Calculated properties

## GdNbO3 [Pca21], (032) surface
r2SCAN meta-GGA results
remark: may be polar
surface energy γ: 1.67 J m⁻²

## VTcTe [F-43m]
r²SCAN+rVV10 results
D_calc: 8.35 g/cc
E_hull (compound itself excluded from the hull): 353 meV atom⁻¹
E_coh: 4.78 eV atom⁻¹

## Nb2V4O9 [P3c1, No. 158], double counting: following, bands: r2scan, kelvin: 600, wavelength: 633
r²SCAN+DMFT at 600 K with no U on the anions results
paramagnetic band gap in the DMFT optical calculation: 1.3 eV
DMFT absorption coefficient at 633 nm: 10.9 per μm
DMFT-calculated solar absorptivity of the insulator at a film thickness of 200 nm: 57 %

## PaRhSn [F-43m]
r2SCAN meta-GGA results
calculated direct band gap: 0.60 eV

## Zr3W4N12(310) slab [P4/nbm, No. 125]
r2SCAN meta-GGA results
surface energy γ: 1.29 J m⁻²

## Ba2OSe [P4/nmm, No. 129]
r²SCAN+rVV10 results
calculated energy band gap: 2.40 eV

## Lu5AlTeO12 [C2]
HSE06 hybrid DFT results
calculated energy band gap: 4.69 eV

## HfGeSi [Cmcm, No. 63]
r2SCAN meta-GGA results
r2SCAN resistivity of a square wire of width 8 nm at 300 K: 34.1 μΩ-cm

## Be4PoTe3 [R3m, No. 160]
r²SCAN+rVV10 results
D_calc: 5.65 g/cc
E_coh: 3.55 eV atom⁻¹

## HoRh3O6 [C2/m]
r2SCAN meta-GGA results
remark: 4f moments left out
net magnetization: 0.00 Bohr magnetons per atom

## Cu15Zn8GeS24 [P3m1, No. 156]
r2SCAN meta-GGA results
net magnetization: 0.00 Bohr magnetons per atom

## Ge(SeO3)2 [P-3, No. 147]
r²SCAN+rVV10 results
D_calc: 4.57 g/cc
E_hull (compound itself excluded from the hull): 99 meV atom⁻¹
E_coh: 4.03 eV atom⁻¹
experimental value: Ge(SeO3)2 (α, monoclinic, P21/c): density 4.336 g/cm³ (single crystal, X-ray density from lattice parameters)